| crystal | system | functional | remark | result |
|---|---|---|---|---|
| gaseous ReO3Br | name: bromotrioxorhenium | B2GP-PLYP-D3(BJ)//ωB97X-D3(BJ) | not checked against measurements; spin-contaminated | vertical ionization energy 12.15 eV |
| gas-phase reaction SnH3(NH2) → SnH3 + NH2 | - | ωB97M(2)//PBE0-D3(BJ) | not checked against measurements | bond strength as the dissociation enthalpy at T = 298 K 315.1 kJ mol⁻¹ |
| adsorbed I atom on the mixed Al–Ni termination of NiAl(110) in the presence of preadsorbed Cl (7.5 atoms nm⁻²) | 0.94 nm² cell | optB88-vdW//rev-vdW-DF2 | the same calculation in rev-vdW-DF2 missed its lab check on clean surfaces | E_ads (negative if bound) -2.69 eV; adsorption energy relative to that on the clean surface (positive = destabilized) -0.02 eV |
| NF₃ on hydroxyl-covered monoclinic HfO₂ (1̄11) with μ1-OH, bridging OH and H₂O densities of 2.3, 2.3 and 2.3 nm⁻², respectively | coverage 0.76 per nm², reacted: split into NOF (with O from the surface, unbound) and 2 × F (on Hf), 2 F-N bonds opened | ωB97M-V//r2SCAN+rVV10 | not checked against measurements; other products may be lower | energy change on reactive adsorption of the gas-phase molecule (negative if exothermic) -4.90 eV |